crystal & case & theory & remark & quadrupole coupling C_Q of ⁷¹Ga [MHz] & field-gradient asymmetry η \\
\hline
amorphous InGaZnO4 & Ga atom (bonded to 4 O; 3.52 Å from the defect) at an O vacancy (charge 0; the missing O was bonded to 1 Ga and 2 Zn; nearest metals Zn at 1.8 Å, Zn at 2.4 Å, Ga at 3.5 Å, Zn at 3.6 Å and Zn at 3.6 Å) & r2SCAN & such values missed their lab check; a learned potential made the glass; it may ionize in a larger cell; includes a lasting rearrangement of the glass & 8.2 & 0.67 \\